DFT-r2SCAN gives GaInPtCa [C2/m] a formation energy of -0.84 eV/atom. DFT-r2SCAN predicts that PdIrLaP$_{2}$ [P4/nmm] has a 5d orbital population per La atom (occupied states) of 2.2, an occupied La 5d band centre relative to E$_{F}$ of -3.15 eV, a 4f orbital population per La atom (occupied states) of 0.2, an occupied La 4f band centre relative to E$_{F}$ of -2.11 eV, a 5d orbital population per Ir atom (occupied states) of 7.9 and an occupied Ir 5d band centre relative to E$_{F}$ of -3.71 eV.